Calculated properties

| crystal | case | method | remark | initial-state O 1s binding-energy shift (relative to its element's mean in the defect-free film) [eV] | initial-state O 1s binding-energy shift (relative to the same atom without the defect) [eV] |
|---|---|---|---|---|---|
| amorphous ternary oxide containing indium and gallium in a mole ratio of 1 to 5 | O atom (bonded to 3 Ga; 2.71 Å from the defect) at an O vacancy (charge 0; the missing O was bonded to 3 Ga; nearest metals Ga at 1.7 Å, Ga at 2.2 Å, Ga at 2.2 Å, Ga at 3.4 Å and Ga at 3.5 Å) | r2SCAN meta-GGA | not checked against measurements; a learned potential made the glass; includes a lasting rearrangement of the glass; with the core hole its sign may differ | 0.13 | 0.41 |